Simulation summary

* gas-phase ion-pair formation e⁻ + ZrF4(thf) → ZrF3(thf)⁺ + F⁻ + e⁻, thf: tetrahydrofuran: PBE0-D3(BJ)//ωB97X-D3(BJ) (remark: not checked against measurements) 0 K thermochemical threshold energy 8.86 eV
* unsupported (001) nanosheet comprising 6 cationic layers of orthorhombic Pca21-ZrO₂, polar c axis, 27 Å² surface cell with 1 H₂O adsorbed per face and 1 H⁺ moved from the P+ face to the P− face: PBEsol on r²SCAN+rVV10 geometries (remark: not checked against measurements; rough, as the bare film leaves this phase) total adsorption energy E_ads of H₂O per cell, referenced to the clean film (negative = exothermic) -3.101 eV
* P substituting for Al at the Σ3 (111)[1-10] symmetric tilt grain boundary in CsCl-type RuAl, one solute atom per 0.62 nm²: RPBE (remark: not checked against measurements) ΔE_seg for the lowest-energy segregation site, bulk RuAl substitutional reference (negative = attractive) -0.13 eV
* Gd-doped polar orthorhombic HfO₂ (Pca2₁) with Gd on 12.5% of cation sites and charge-compensating vacancies on 3.12% of O sites, zero stress, single Hf₂₈Gd₄O₆₂ SQS, single domain, axis 1 ∥ long axis, axis 3 ∥ P (fluorite reference): hybrid DFT (HSE06) (remark: not checked against measurements) stress-form piezoelectric constant (e33) -0.73 C m⁻², stress-form piezoelectric constant (e31) -0.68 C m⁻², stress-form piezoelectric constant (e32) -1.03 C m⁻², stress-form piezoelectric constant (e15) 0.06 C m⁻², stress-form piezoelectric constant (e24) 0.57 C m⁻²
* rutile GeO2 [P42/mnm], Si migration by the interstitial mechanism, path: the lowest for long-range travel along one line, charge +4: DFT (r2SCAN) (remark: not checked against measurements) migration energy ΔE_m 0.82 eV, migration volume (positive if pressure raises the barrier) -0.6 Å³, dE_m/dε for in-plane biaxial strain, (001) plane (ε > 0 in tension) 29 meV/%, strain derivative of the migration barrier for uniaxial stress along [100] (tensile strain positive) 8 meV/%
* an O vacancy holding two H in amorphous In-Ga-Zn oxide (In:Ga:Zn = 5:1:3), mean over sites, Fermi level at the conduction band minimum, against ½O2 and ½H2: HSE06 (relaxed in HSE06) (remark: a learned potential made the glass; not checked against measurements) energy required to form the defect in charge state +2 1.78 eV, energy required to form the defect in charge state 0 3.60 eV
* gas-phase dissociation NEt3⁺ → NEt2⁺ (rearranged) + C2H5, parent molecule: triethylamine: ωB97M-V//ωB97X-D3(BJ) (remark: not checked against measurements) 0 K dissociation energy 0.88 eV
* a single Mo adatom on W(110) with Au in a quarter of its top layer: transition-state theory on PBEsol with r²SCAN+rVV10's prefactor (remark: not checked against measurements; the added element's arrangement is assumed; the prefactor is assumed, and may be tenfold off) surface exchange rate per path for the adatom at 25 °C 0.00013 s⁻¹, surface exchange rate per path for the adatom at 100 °C 0.29 s⁻¹, surface exchange rate per path for the adatom at 250 °C 1900 s⁻¹, surface exchange rate per path for the adatom at 400 °C 240000 s⁻¹
* anatase titanium dioxide [I4₁/amd, tetragonal], Bi-on-Ti substitution, charge state +1: DFT (r2SCAN) (remark: such values missed their lab check) initial-state chemical shift of the O 1s binding energy with respect to the defect-free host, averaged over 4 atoms located 2.0 Å from the center of the defect 0.34 eV, initial-state chemical shift of the O 1s binding energy with respect to the defect-free host, averaged over 2 atoms located 2.1 Å from the center of the defect 0.30 eV, initial-state ΔBE(O 1s) vs. defect-free crystal (single atom at r = 3.9 Å from defect center) 0.08 eV, initial-state chemical shift of the O 1s binding energy with respect to the defect-free host, averaged over 2 atoms located 4.8 Å from the center of the defect 0.15 eV
* loss of one I atom from adsorbed SiH₃I to the Co/Si-terminated CoSi(100) surface, leaving SiH₃* and I*: rev-vdW-DF2 (remark: not checked against measurements) reaction energy E_rxn, non-interacting separate adsorbates -0.10 eV
* Ti-doped polar orthorhombic Hf₀.₅Zr₀.₅O₂ (Pca2₁) with Ti on 6.25% of cation sites, zero external stress, one special quasi-random Hf₁₅Zr₁₅Ti₂O₆₄ cell, domain-wall-free switching with interchange of the spacer and polar layers: HSE06 on r²SCAN+rVV10 geometries (remark: another path to the same state is lower) calculated band gap (at the transition state) 5.13 eV
* NH₂/NH-terminated amorphous Si₃N₄ (4.3 NH₂/nm², 4.3 NH/nm²), reaction [CH3O3S]* + HfCp(NMe2)3 → NMe2* + [CH3O3S]Hf(C5H5)(NMe2)2 (HfCp(NMe2)3 = (cyclopentadienyl)tris(dimethylamido)hafnium) at a full inhibitor layer of methanesulfonic acid (bound by MeSO3H + NH2* → CH3SO3* + NH3; 3.4 per nm²), 1.16 nm² supercell, gas pressure 10 Pa: transition-state theory on ωB97M-V//r²SCAN+rVV10 (remark: not checked against measurements; from a constrained structure, not a true saddle; its edge-sharing tetrahedra may be unusually reactive; one patch of a glass that a learned potential made; the slab has a lower form; with estimated vibrations) log10 of the first-order rate constant for reaction of the adsorbed species, in s⁻¹, at 250 °C -27.1
* gas-phase electron-impact dissociative ionization CHCl + e⁻ → H⁺ + CCl + 2e⁻: r²SCAN-D4//ωB97X-D3(BJ) (remark: a ground state's spin is unsure) 0 K thermochemical threshold energy 16.96 eV
* substitutional O_N in the a-ZrO₂-based stack between TiN(001) electrodes, O excess 5.2 nm⁻², N = 8.6×10¹³ cm⁻², inside the electrode at 4.3 Å from interface 1, first shell of 6 Ti: LAK (remark: one site in one model; not checked against measurements) formation energy with the electron reservoir at the electrode Fermi level and O₂ and N₂ molecules as the atomic reservoirs -1.57 eV
* Ni [Fm-3m], He migration by the interstitial mechanism, ferromagnetic, at the highest saddle for diffusion in three dimensions, He next to 4 Ni: RPBE nearest He–Ni separation 1.70 Å, distance between the He atom and the closest Ni site of the perfect lattice 1.44 Å, He jump distance 1.78 Å
* the gas-phase dissociative ionization e⁻ + SnCl2(NEt2) → SnCl(NEt2)⁺ + Cl + 2 e⁻: PBE0-D3(BJ)//ωB97X-D3(BJ) (remark: not checked against measurements) 0 K thermochemical threshold energy 9.83 eV
* pristine Ru(0001), band of the Ru-O stretch of O bonded to Mo and Ru (mixed with the skeletal bend at Mo bonded to Cl, two O and three Ru; Mo-Cl stretch of Cl bonded to Mo; the higher in wavenumber of 2 such; one mode per cell) at the reacting site after the step MoO2Cl2 → MoO2Cl* + Cl*, 1.0 nm² supercell: rev-vdW-DF2 (remark: the product may have lower forms) average length of the stretching bonds 2.074 Å
* V_O in a-Ga-Zn-O (Ga:Zn = 1:1), N = 162 atoms, sample 1, E_F − E_CBM = 0, with respect to ½O₂: DFT (r2SCAN) (remark: a learned potential made the glass; not checked against measurements) sum of the lowest formation energy and the long-range migration barrier, charge +2 4.54 eV
* bare, unpassivated (101̄0) GaN, O atom (in C5H7O2; bonded to C, and to Ga of the surface; one of 2 alike) of reacted acetylacetone (enol) (split into C5H7O2 (on Ga) and H (on N)), surface concentration Γ = 1.01 nm⁻²: r²SCAN+rVV10 (remark: other products may be lower) r(O-C) 1.27 Å, O(adsorbate)-Ga(surface) bond distance 1.90 Å, perpendicular height above the outermost heavy atom of the adsorbate-free substrate 1.8 Å
* cubic CaAuBi, crystal structure from r2SCAN: LAK (remark: without dispersion, so weakly bound layers or chains may lie too far apart) ρλ at constant λ 137 ×10⁻¹⁶ Ω m²
* trigonally bonded (sp²) a-BN, one Ar atom: transition-state theory on PBE0-D3(BJ) on r²SCAN+rVV10 geometries (remark: not checked against measurements; the glass is a bond-switching model; uncertain by an order of magnitude or more; a real film may be far more permeable; in some cells counted from a lower form of the glass, or one of the path's saddles is unconfirmed, so the barrier may be too low) 5-cell median of log₁₀ permeability at 25 °C in the dilute limit, with permeability in mol·m/(m²·s·Pa) -69.8, 5-cell median of log₁₀ permeability at 200 °C in the dilute limit, with permeability in mol·m/(m²·s·Pa) -49.2, 5-cell median of log₁₀ permeability at 400 °C in the dilute limit, with permeability in mol·m/(m²·s·Pa) -38.7
* w-AlN:Y with Y at 8.33% of cation sites, (0001) monodomain film, in-plane biaxial strain +1%, a single quasi-random Al₄₄Y₄N₄₈ configuration: DFT (PBEsol) (remark: not checked against measurements) elastic tensor component C11 321 GPa, elastic tensor component C12 126 GPa, elastic tensor component C13 112 GPa, elastic tensor component C33 278 GPa, elastic tensor component C44 105 GPa
* amorphous In-Ga-Zn oxide (In:Ga:Zn = 2:1:1), In atom (with a share of the trapped electrons; neighbours O at 2.14, 2.28 and 2.31 Å; nearest metal In at 3.00 Å; 2.92 Å from the defect) at an O vacancy holding one H (charge -1; as H on metal; the missing O was bonded to 4 In; nearest metals In at 1.9 Å, In at 2.4 Å, In at 2.7 Å, In at 2.9 Å and In at 3.5 Å): r²SCAN ΔSCF (remark: not checked against measurements; a learned potential made the glass; it may ionize in a larger cell; metals trap two of the electrons, and in HSE06 such forms are almost never as stable as charge +1; without the cell's charged background, about 0.2 eV higher per unit of positive charge) core-electron binding energy shift ΔCEBE of In 3d from the In mean in the defect-free film -0.75 eV
* GeS₂ in the amorphous state, one H2 molecule, most stable site in a single supercell, center 3.38 Å from the nearest unperturbed host atom, shortest guest–host distance d(H–S) = 3.24 Å, static: r²SCAN+rVV10 (remark: a learned potential made the glass) harmonic vibrational frequency of the guest's highest mode with the glass atoms frozen 4350 cm-1, 2nd highest guest harmonic frequency in the frozen-host approximation 230 cm-1
* a 5-atom Pt cluster on TiN(111), with a full layer of NH in the places of the next N, unreacted with the surface: RPBE (remark: the same calculation in r2SCAN+rVV10 missed its lab check; a lower flat form between the capping groups may have been missed; a larger cell may hold a lower, longer shape; rests on an intact structure that is metastable against reacting with the surface; an idealized termination) energy of the heaped or upright form less the flat-lying form -0.55 eV
* the gas-phase dissociative electron attachment e⁻ + ZnMePh → ZnMe⁻ + Ph: r²SCAN-D4//ωB97X-D3(BJ) (remark: not checked against measurements) 0 K thermochemical threshold energy 2.57 eV
* O vacancy with added S near the amorphous HfO₂/amorphous In₂O₃ interface, 2.0 Å deep in a-HfO₂, measured from interface 1: HISS (remark: one site in one model; shallow levels aren't counted; includes a wider rearrangement of the stack) lowest-formation-energy charge state with the Fermi level at the valence band edge of amorphous In₂O₃ 4 e, stable charge state at the CBM of amorphous In₂O₃ 2 e
* gas-phase dissociative ionization e⁻ + IrCp(CO)(py) → IrCp(py)⁺ (rearranged) + CO + 2 e⁻, py: pyridine: ωB97M-V//ωB97X-D3(BJ) (remark: not checked against measurements; far from the other functionals) 0 K thermochemical threshold energy 7.71 eV
* cubic boron arsenide [F4̄3m, cubic], Ti-on-B substitution, charge +1, atom: B with 4 As at 2.07 to 2.11 Å and 1 Ti at 2.70 Å, 2.7 Å from the defect: r²SCAN ΔSCF (remark: such values missed their lab check, which had only other elements) B 1s core-electron binding energy shift (ΔCEBE) relative to the pristine lattice 0.59 eV, initial-state B 1s binding-energy shift with respect to the pristine crystal 0.67 eV, final-state term of the B 1s CLS (referenced to the defect-free bulk) -0.08 eV
* wurtzite cadmium selenide [P6₃mc, hexagonal], As-on-Cd substitution: r²SCAN+rVV10 no. of unpaired e⁻ (charge +2) 1, no. of unpaired e⁻ (charge +1) 0.0, no. of unpaired e⁻ (charge 0) 1, m_loc(As), q = +2, PAW-sphere projection 0.07 μB
* SiOCH model surface of methylated a-SiO₂ (2.8 Si-CH₃/nm², 1.4 OH/nm²), reaction O-H* + MoCl5 → O-MoCl4* + HCl at a full inhibitor layer of (dimethylamino)trimethylsilane (bound by SiMe3(NMe2) + H* → SiC3H9* + C2H7N; 0.7 per nm²), 1.45 nm² supercell, gas pressure 10 Pa: transition-state theory on r²SCAN+rVV10 (remark: not checked against measurements; one patch of a glass that a learned potential made; the slab may have a lower form; with estimated vibrations) log10 of the attempt frequency for reaction from the adsorbed state in s⁻¹ at 400 °C 11.8, log10 of the first-order rate constant for reaction of the adsorbed species, in s⁻¹, at 400 °C -3.3
* aqueous conversion of [Sn(NH3)3(H2O)2]²⁺ (square pyramidal, singlet) to [Sn(NH3)3(H2O)]²⁺ (seesaw, singlet), liquid water as the balancing species: ωB97M-V/SMD//B3LYP-D4 with 12 explicit outer waters and a learned potential's vibrations (remark: not checked against measurements; unsure by about 10 kJ/mol) standard free energy change ΔG° at 25 °C 11.0 kJ/mol